Formula, System, Functional, Remark, Result
amorphous SiO2 terminated with free OH groups at 1.4 per nm², "etch step (*O)3Si(OH) + HF(g) → (*O)2SiF(OH) + *OH (HF breaking the Si-O back bond, with a neighbouring group of the surface as the proton's relay), initial d(Si-O) = 1.62, 1.63, 1.65, 1.66 Å at the reacting Si, 1.63 Å bond broken, cell area 1.45 nm²", HSE06-D3(BJ)//r²SCAN+rVV10 with a ωB97M-V cluster correction, "not checked against measurements; one patch of a glass that a learned potential made; one site of one small amorphous model; the surface is metastable, as it has a lower form", E_ads of the reactant (negative if bound) -0.36 eV
2×1-reconstructed Si(100) with each dimer atom terminated by one H, "reaction Si-H* + Sn(NMe2)4 → Si-Sn(NMe2)3* + HNMe2 (ligand exchange on a hydrogen-ended surface), slab model with a 1.18 nm² lateral cell", r²SCAN+rVV10, not checked against measurements, "reactant adsorption energy (negative if bound) -0.64 eV; reaction energy from separated reactants to separated products -0.88 eV; reaction energy from separated reactants to separated products, best site found -1.14 eV; reaction energy excluding product desorption (separated reactants to adsorbed products) -1.26 eV; ΔE_des of the gaseous product 0.38 eV"
NiCl2 (10-14), "ligand transfer Cl* + Al(CH3)3 → CH3* + AlCl(CH3)2, which hands CH3 to a top Ni atom (originally bonded to 5 Cl), periodic surface cell, 1.44 nm² in area", r²SCAN+rVV10, not checked against measurements, "reactant adsorption energy before reaction (negative means binding) -1.25 eV; overall reaction energy for the lowest-energy surface structure found, separated reactants to separated products 0.59 eV"
2×1-reconstructed Ge(100) with each dimer atom terminated by one H, "reaction Ge-H* + ZnEt2 → Ge-ZnEt* + C2H6 (ligand exchange on a hydrogen-ended surface), slab model with a 1.28 nm² lateral cell", RPBE//r²SCAN+rVV10, not checked against measurements, reactant adsorption energy (negative if bound) 0.47 eV; reaction energy from separated reactants to separated products -1.06 eV; reaction energy excluding product desorption (separated reactants to adsorbed products) -0.82 eV; ΔE_des of the gaseous product -0.24 eV
"Si0.5Ge0.5(001)-(2×1):H, with the reaction site excluded from the H coverage", "reaction Si2H6(g) → SiH3* + SiH3* (dissociative adsorption) at the two atoms of one dimer (bare Si and bare Si), slab model with a 2.46 nm² lateral cell", RPBE//r²SCAN+rVV10, not checked against measurements; one random arrangement of the alloy, reactant adsorption energy (negative if bound) 0.31 eV; product energy referenced to the separated reactants -1.83 eV
β-Si3N4(10-10) with 4.5 NH2 and 4.5 NH per nm², "etch step (*N)3Si(NH2) + H2O(g) → (*N)3Si(OH) + NH3(g) (H2O replacing NH2), 1.32 nm² cell", RPBE//r²SCAN+rVV10, not checked against measurements, "E_ads of the reactant (negative if bound) -0.19 eV; reaction energy from separated reactants to separated products -0.65 eV; ΔE_rxn (separated reactants → separated products, best site found) -0.80 eV; final-state energy relative to the separated reactants (products still adsorbed) -0.69 eV; E_des of the gaseous product 0.04 eV"
Si(001)-2×1 with H background coverage around the reaction site and one As surface atom at the nearest like site not bonded to that site, "reaction SiHCl3(g) → SiHCl2* + Cl* (dissociative adsorption) at the two atoms of one dimer (bare Si and bare Si), As not H-terminated, 2.36 nm² slab cell", rev-vdW-DF2//r²SCAN+rVV10, not checked against measurements, reactant adsorption energy (negative if bound) -0.39 eV; product energy referenced to the separated reactants -2.29 eV
"hydroxylated α-Al2O3(0001), with 5.1 terminal OH and 5.1 bridging OH per nm²", "etch step *Al + *OH + HF(g) → *Al-F + H2O(g) (HF turning OH into H2O), periodic surface cell, 1.37 nm² in area", HSE06-D3(BJ)//r²SCAN+rVV10, not checked against measurements, reactant adsorption energy before reaction (negative means binding) -0.83 eV; reaction energy from the separated reactants to the separated products -0.49 eV; E(adsorbed products) − E(separated reactants) -1.33 eV; energy change on desorption of the gaseous product 0.83 eV